Simulation summary

1. GeSnO4 (C2): HSE06 theoretical minimum direct band gap 4.311 eV
2. C5H8BrIN2OS (P-1): HSE06+D3(BJ) theoretical minimum direct band gap 3.565 eV
3. CuAl2PTe2 (I-4m2): HSE06 theoretical minimum direct band gap 1.576 eV
4. MgBe4SSe4 (R3m), (10-10) biaxial strain, ε = +3%: LAK theoretical minimum direct band gap 3.416 eV